Computed values

RPBE run on Y diffusion along the Σ11 (113)[1-10] symmetric tilt grain boundary in fcc Ir (remark: the same calculation in r2SCAN missed its lab check) finished: energy of the substitutional Y above the most stable state of Y there = 0.46 eV, energy of the pair of substitutional Y and a vacancy on Ir sites above the most stable state of Y there = 0.00 eV
TASK run on near-interface N_O plus H in an a-Al2O3/a-InGaZnO4 stack, d_int = 6.5 Å (in a-InGaZnO4, from interface #1) (remark: one site in one model; shallow levels aren't counted; the passivant doesn't stay bonded at the defect; includes a wider rearrangement of the stack; a more oxidized form may be more stable; its depth differs with its charge) finished: stable charge with the Fermi level at the VBM of amorphous InGaZnO4 = 6 e, stable charge with the Fermi level at the CBM of amorphous InGaZnO4 = 0.00 e
LAK on r2SCAN geometries run on indium zinc oxide (amorphous, 2 In per 1 Zn), O atom (bonded to 2 In and 1 Zn; 2.85 Å from the defect) at interstitial H (charge -1; as H on metal; nearest metals Zn at 1.7 Å, In at 1.9 Å, Zn at 2.8 Å, Zn at 3.0 Å and Zn at 3.4 Å) (remark: such values missed their lab check; a learned potential made the glass; usually not the lowest form at this charge; includes a lasting rearrangement of the glass) finished: quadrupole coupling C_Q of ¹⁷O = 4.72 MHz
optB88-vdW//rev-vdW-DF2 run on reaction Rh(C2H4)2(Cp)* → Rh(C2H4)(Cp)* + C2H4* on Rh(111) precovered with 7.6 CO per nm², supercell area of 1.57 nm² (remark: the same calculation in rev-vdW-DF2 missed its lab check on clean surfaces' barriers) finished: activation barrier from the adsorbed reactant = 2.17 eV, energy of the transition state less that on the clean surface, both relative to the gas = -0.12 eV
optB86b-vdW run on 5-layer stack of BN in Ab Ba Ac Cb Bc stacking, atomic planes listed from the bottom, A/B/C for anions and a/b/c for cations (remark: not checked against measurements; this method probably binds layers somewhat too strongly) finished: interlayer binding energy (per interface) = 25.44 meV/Å²
r2SCAN+rVV10 on rev-vdW-DF2 geometries run on clean rutile TiO2 (110) surface, ordered monolayer of the thiol C11H24S (R-SH → RS* + H*, R = undecyl, H* on a surface anion) (remark: not checked against measurements; sensitive to the slab's thickness; a small difference, which magnifies errors; at one density or more, not every molecule is bonded to the surface; at one density or more, protons moved, so the layer isn't quite the equation's product) finished: reaction energy per added molecule (on going from 3.49 to 5.23 per nm², negative if favourable) = -1.0 eV
r2SCAN+rVV10//rev-vdW-DF2 run on the reaction Ru(tmm)(CO)3* → Ru(CH2C(CH)CH2)(CO)3* + H* on Ru(10-15) precovered with 11.8 H per nm², 1.69 nm² cell, tmm: trimethylenemethane (remark: the same calculation in rev-vdW-DF2 missed its lab check on clean surfaces' barriers; a ligand is bound by another atom than usual) finished: activation barrier from the adsorbed reactant = 1.14 eV
r2SCAN meta-GGA run on O at the Σ17 (530)[001] symmetrical tilt grain boundary in body-centred cubic W, Γ = 1/0.88 atoms/nm² (remark: not checked against measurements) finished: free-surface segregation energy from an interstitial site in bulk W (negative if bound) (solute left where the cleavage finds it) = -5.32 eV
r2SCAN meta-GGA run on alpha-quartz SiO2 [P3221], S on O's site next to Zr on Si's site, charge +3, C1 symmetry finished: bond length S-O (at the defect) = 1.600 Å, net spin moment = 1 μB
RPBE run on Cu at the Σ11 (113)[1-10] symmetric tilt grain boundary in bcc Mo, Γ = 1/0.99 atoms/nm² (remark: only its sign in r2SCAN was checked against measurements) finished: Rice-Wang change in the work of separation per solute atom (negative if embrittling) (solute at its most stable site on either fracture surface) = -0.58 eV
PBEsol on HSE06 geometries run on HfZrO4 [#7], W replacing Hf paired with Y replacing Hf, polar orthorhombic phase, alternating Hf/Zr (001) layers, charge state 0, S = 1/2, approximately C1 symmetry finished: net spin on all the Hf atoms = 0.01 electrons, net spin on all the O atoms = 0.26 electrons, net spin on all the W atoms = 0.67 electrons, net spin on all the Y atoms = 0.00 electrons, net spin on all the Zr atoms = 0.07 electrons
PBEsol on rescaled r2SCAN geometries run on TaN [Fm-3m], free-standing 1.76 nm thick (100) film, 8 atomic layers (remark: this method missed its lab check on elements' work functions) finished: work function = 3.24 eV
r2SCAN-D4/SMD//B3LYP-D4 with no outer waters run on aqueous conversion of [Pd(C3H3O4)(H2O)3]⁺ (square planar, singlet, ligand bound by 1 carboxyl O, protonated at carboxyl O) to [Pd(C3H3O4)(H2O)2]⁺ (square planar, singlet, ligand bound by 2 carboxyl O, protonated at carboxyl O), balanced by liquid water; ligand, in any protonation state: malonate (remark: not checked against measurements) finished: standard Gibbs energy change at 25 °C = 8.4 kJ/mol
PBEsol ΔSCF on r2SCAN+rVV10 geometries run on clean NiSi(010) (Pnma setting, b the shortest axis), surface Ni atom (bonded to 6 Si, and to Ru of the adsorbate; 1.3 Å below the adsorbate-free surface's top heavy atom) beside intact adsorbed Ru(EtCp)2, coverage 0.44 × 10¹⁴ cm⁻² (remark: its lab check passed, but had no case like this; the thin slab distorts; the surface is metastable, as it has a lower form; partly dissociated, with a bond stretched by over 18%; its calibration, in a metal, may not carry over) finished: core-level Ni 2p3/2 binding energy (from the Fermi level, calibrated to one measured line) = 853.33 eV
PBEsol ΔSCF on r2SCAN+rVV10 geometries run on Cl-terminated Si(111) (one Cl per top-layer Si atom), Si atom (in SiH3; bonded to 3 H, and to Cl of the surface) of reacted Si2H6 (split into SiH3 (on Si) and ClH3Si (with Cl from the slab, with no bond to the surface)), coverage 0.87 × 10¹⁴ cm⁻² (remark: not checked against measurements; other products may be lower) finished: core-level Si 2p3/2 binding-energy shift (relative to Si bonded to 3 H and Si in gaseous Si2H6) = 0.30 eV
PBEsol + defect scattering theory run on Al3Ta [#139], added Ta atom, on the Al sublattice, displacing the host Al, D0_22 type (remark: not checked against measurements; only the initial slope, as a whole at.% may add far less; may not be converged with the cell's size; a host atom left its site as it relaxed; spin-orbit coupling would change it) finished: residual resistivity in the dilute limit (averaged over directions) = 171 μΩ cm per at.%
r2SCAN meta-GGA run on indium zinc oxide (amorphous, 1 In per 1 Zn), O atom (bonded to 2 In and 2 Zn at 1.94 to 2.21 Å), quenched sample no. 6, free of defects (remark: such values missed their lab check; a learned potential made the glass) finished: quadrupole coupling C_Q of ¹⁷O = -1.53 MHz, field-gradient asymmetry η = 0.32
transition-state theory on r2SCAN+rVV10 run on a-Si4O5N2, reaction Si-N + H2 → Si-H + H-N of one molecule with one Si-N bond, for one typical Si–N bond of length 1.71 Å, Si bound to 1 O and 3 N, departing N bound to 3 Si, Si–N–Si angles of 113° and 119° to this bond (remark: not checked against measurements; a learned potential made the glass; may be several orders of magnitude too high; the attacked bond doesn't fully break; no tunnelling or back reaction) finished: log10 of the rate constant in s⁻¹ (once the molecule is beside the bond, 25 °C) = -34.5, log10 of the rate per bond in s⁻¹ (in equilibrium with the gas at 1 bar, 25 °C) = -38.8
r2SCAN ΔSCF on HSE06 geometries run on Si3N4-covered Si(111), Si atom (bonded to 4 N at 1.71 to 1.76 Å; 3.2 Å from the defect's centre; 4.7 Å into the amorphous Si3N4 from the interface) at an N vacancy (charge +1; 3.6 Å into the amorphous Si3N4 from the interface) in a stack (remark: atoms' shifts narrowly missed their lab check; one small model of the interface; atoms move off their sites; the frozen core made Si's shifts 12% too large in test molecules) finished: core-level Si 2p binding-energy shift (relative to the same atom without the defect) = 0.55 eV
HSE06 hybrid DFT run on MgO [#225], B replacing Mg paired with interstitial H, charge +1, spin 1/2, about Cs symmetry, nucleus: O with 1 B at 1.51 Å and 5 Mg at 2.10 to 2.38 Å, 1.51 Å from the atom with the most spin, mean of 2 alike (remark: this charge is never the stable one) finished: isotropic ¹⁷O hyperfine coupling a = -42.1 MHz, axial ¹⁷O hyperfine coupling b (A∥ = a + 2b) = -9.38 MHz, quadrupole coupling eQVzz/h of ¹⁷O = -4.38 MHz, field-gradient asymmetry η = 0.14, net spin on the atom (in its Voronoi cell) = 0.055 electrons, net s spin on the atom (in its PAW sphere) = 0.005 electrons
HSE06 on r2SCAN geometries run on non-crystalline In–Ga–Zn oxide with [In]:[Ga]:[Zn] = 4:1:1, O atom (bonded to 1 In, 1 Ga and 1 Zn at 1.82 to 2.11 Å), quenched sample no. 5, free of defects (remark: such values missed their lab check; a learned potential made the glass) finished: quadrupole coupling C_Q of ¹⁷O = 5.07 MHz
PBEsol on HSE06 geometries run on bixbyite In2O3 [Ia-3], Os on In's site, charge +1, spin 1, on the In site with 6 O at a mean 2.18 Å, about Ci symmetry, nucleus: Os with 6 O at 1.99 to 2.05 Å, part of the defect and with the most spin (remark: transition-metal guests' couplings missed their lab check; much of the isotropic part may be the PAW potential's error; the PAW potential made test molecules' isotropic parts too large; the orbital term is left out, and may be large; the isotropic part lacks core polarization) finished: isotropic ¹⁸⁹Os hyperfine coupling a = -235 MHz
r2SCAN meta-GGA run on cubic diamond (C), substitutional Sn impurity paired with a C self-interstitial, charge +1, Cs symmetry, local vibrational mode: the 2nd highest of 4 found about its light atoms (remark: the defect has a further local mode, which wasn't calculated) finished: harmonic wavenumber = 1702 cm-1, harmonic wavenumber (¹³C in place of ¹²C at the defect's C) = 1670 cm-1
transition-state theory on r2SCAN+rVV10 run on a-Al2SiO5, reaction Si-O + HCl → Si-Cl + H-O of one molecule with one Si-O bond, at one 1.57 Å bond of the attacked SiO4 unit, selected for low transition-state energy, the leaving O bridging 1 Si and 1 Al at an angle of 134° (remark: not checked against measurements; a learned potential made the glass; other bonds change too; the search is unsure in glasses with a metal; the attacked bond doesn't fully break; no tunnelling or back reaction) finished: log10 of the rate constant in s⁻¹ (once the molecule is beside the bond, 400 °C) = 7.6, log10 of the rate constant in s⁻¹ (once the molecule is beside the bond, 900 °C) = 9.7